According to r2SCAN with HSE06 band edges, Gd_Hg in Cu2HgO4 (I41/a) (in equilibrium with the phases into which the crystal would decompose) (remark: further charges may be stable) has a formation energy with Fermi level in mid gap of -0.61 eV.
According to DFT-r2SCAN, Ni8PtSi4B2 (I-42m) has a field gradient Vzz (Pt) of 7.70 ×10²¹ V/m² and a field gradient's asymmetry (Pt) of 0.00.
According to DFT-r2SCAN, Bi2AuO5 (P4/ncc) has a quadrupole coupling size (Au) of 16.7 MHz and a highest NQR line (Au) of 8.36 MHz.
According to r2SCAN+rVV10, NbAs(001) (I41md) deposited on BaNb4O6(001) (P4/mmm) (remark: the work of separation and contact potential missed their lab checks) has a work of separation of 0.87 J/m² and a shortest distance across of 2.83 Å.
According to DFT-r2SCAN, Mn6FePt (P4/mmm) has a field gradient Vzz (Pt) of -0.56 ×10²¹ V/m² and a field gradient's asymmetry (Pt) of 0.00.
At the r2SCAN+rVV10 level, copper indium diselenide (P3m1) shows a rms displacement along one axis at 0 K (Cu) of 0.056 Å, a rms displacement along one axis at 0 K (In) of 0.043 Å and a rms displacement along one axis at 0 K (Se) of 0.045 Å.
According to DFT-r2SCAN, ScTaAl2 (Pmmm) has a Neel temperature of 67 K, a mean field temperature of 203 K, a magnon bandwidth of 504 meV, a fastest magnon speed of 21 km/s and a slowest magnon speed of 9.0 km/s.
According to DFT-r2SCAN, RaHg4F12 (Im-3m) has a reflectance (450 nm) of 1 %, a reflectance (550 nm) of 1 %, a reflectance (633 nm) of 10 % and a reflectance (650 nm) of 13 %.
According to r2SCAN + SOC, Mn5Rh (Cmmm) has a magnetic anisotropy constant of 0.29 MJ/m³, a magnetic anisotropy energy of 0.031 meV per magnetic atom, a magnetic anisotropy field of 1.6 T, a magnetic hardness parameter of 1.35 and a bound on the energy product of 40 kJ/m³.
At the DFT-r2SCAN level, aluminum monoxycarbide (I-42d) (remark: signs depend on the cell's orientation) shows an ions' part of the Pockels coefficient (r41) of -0.81 pm/V and an ions' part of the Pockels coefficient (r63) of -0.63 pm/V.
At the r2SCAN + SOC level, Zn2Cr3O8 (P-1) shows a magnetic anisotropy constant of 0.26 MJ/m³, a magnetic anisotropy energy of 0.075 meV per magnetic atom, a magnetic anisotropy field of 1.3 T, a magnetic hardness parameter of 1.13 and a bound on the energy product of 52 kJ/m³.
At the DFT-r2SCAN level, ZrPdGa (P-6m2) shows a field gradient Vzz (Zr) of -4.77 ×10²¹ V/m², a field gradient's asymmetry (Zr) of 0.02, a quadrupole coupling size (Zr) of 20.3 MHz, a highest NQR line (Zr) of 6.08 MHz and a field gradient's asymmetry (Pd) of 0.03.
According to DFT-r2SCAN, MoIr2Zn2 (Cmmm) has a field gradient Vzz (Mo) of 1.81 ×10²¹ V/m², a field gradient's asymmetry (Mo) of 0.53, a quadrupole coupling size (Mo) of 0.961 MHz, a highest NQR line (Mo) of 0.275 MHz, a field gradient Vzz (Ir) of 14.2 ×10²¹ V/m² and a field gradient's asymmetry (Ir) of 0.23.
At the DFT-r2SCAN level, Sc6SiBi2 (P-62m) shows a Curie temperature of 185 K, a mean field temperature of 376 K and a magnon bandwidth of 517 meV.
According to r2SCAN + SOC, YW2Fe10 (Immm) has an orbital moments (spins along c, Y) of -0.016 μB, an orbital moments (spins along c, W) of 0.040 μB, an orbital moments (spins along a, Y) of -0.016 μB and an orbital moments (spins along a, W) of 0.048 μB.
According to DFT-r2SCAN, LiBa2OsN4 (P21/m) has a field gradient Vzz (Os) of -4.21 ×10²¹ V/m² and a field gradient's asymmetry (Os) of 0.18.
At the DFT-r2SCAN level, Y3Al (Pm-3m) shows a Curie Weiss temperature of 232 K.
According to DFT-HSE06, Ba3SrRh2O9 (P-3m1) has a theoretical band gap of 0.4 eV.
According to DFT-r2SCAN, magnesium pyrosulfate (P-1) (at 300 K) has a frequency below which heat is carried (90%) of 178 cm-1.
According to r2SCAN+U shifted to the HSE06 gap, Tl2BaFe3F12 (C2/m) has an efficiency of an ideal solar cell 0.5 μm thick by direct absorption of 7.3 %.
According to HSE06 + SOC, holes in potassium hexafluoroniobate (P42/mcm) (remark: The holes are so heavy that they may hop rather than move in bands, which the calculation assumes) has a highest power factor over relaxation time (600 K) of 9.1 ×10¹⁰ W/(m K² s) and a highest power factor over relaxation time (900 K) of 9.8 ×10¹⁰ W/(m K² s).
According to DFT-r2SCAN, neutral V_In in Ti4InN (Cmcm) (In-rich) (remark: ends as Ti on In's site beside a vacancy of Ti) has a defect formation energy of 2.2 eV.
According to DFT-r2SCAN, rhombohedral calcium uranate has a hole polaron mass of 4.0 m_e.
According to HSE06 + SOC, Cu2MgSn3S8 (R-3m) has a undoped conductivity over relaxation time (a, 900 K) of 0.0031 ×10¹⁸ per Ω m s and a undoped conductivity over relaxation time (c, 900 K) of 0.0028 ×10¹⁸ per Ω m s.